First-principles data

When a Ti atom occupying a Hf lattice site (Ti_Hf) in HfO₂ in Pca2₁ (spin state with total moment 1 μB for defect charge -1 and 2 μB for defect charge -2) is calculated with DD-r2SCAN (remark: such values missed their lab check), the PL FWHM (0 K, hole capture, initial charge -2) is 0.58 eV.

We ran r²SCAN on Sb on Al's site in α-Al2O3 in R-3c (net spin 1 μB at charge -3 and 0 μB at charge -4, in a metastable form at charge -4) (remark: one charge is never the lowest (negative U); an unsure charge correction; one charge would lose its carrier to a band; such values missed their lab check) and found that its PL FWHM (0 K, hole capture, initial charge -4) is 0.68 eV.